Computed values

With RPBE on r²SCAN geometries, we obtain for the recoil ejection of H from the surface of pristine Ru(0001) after an uptake of 5.3 H atoms nm⁻² (H recoil perpendicular to and away from the surface, outermost site, 3 H–Ru surface bonds, cell area 0.76 nm², 0 K) (remark: the same calculation in r2SCAN missed its lab check on differences between elements' cohesive energies) a neutral H removal energy at frozen geometry of 2.67 eV. With rev-vdW-DF2, we obtain for MoO(CH3)Cl3(ads) on Mo(321) (remark: some starts fell apart, so it may be short-lived) a Mo–O bond length in the adsorbate of 1.96 Å. Calculations on rock salt Al0.67Sc0.33N with Ca on 18.8% of the cation sites and compensating vacancies on 6.25% of the N sites (stress-free, one quasi-random Al23Sc16Ca9N45 cell) with r²SCAN+rVV10 yield a mean Bader net atomic charge on aluminum of 2.48 e, a mean Bader net atomic charge on scandium of 1.88 e, a mean Bader net atomic charge on calcium of 1.41 e and a mean Bader net atomic charge on nitrogen of -2.22 e. With HSE06 + Boltzmann transport with a constant mean free path, we obtain for tetragonal CaAu4Cd2 [I4/mmm, tetragonal] (DFT-r2SCAN optimised crystal structure) (remark: the same calculation in r2SCAN missed its lab check; a component's sign depends on the scattering that is assumed) an ordinary low-field Hall coefficient R_H for B ∥ a at 295 K (negative for electrons) of -0.339 ×10⁻¹⁰ m³/C, a low-field ordinary Hall coefficient R_H at 295 K for B ∥ c of 0.538 ×10⁻¹⁰ m³/C and a directionally averaged low-field Hall coefficient R_0 at T = 295 K of -0.046 ×10⁻¹⁰ m³/C.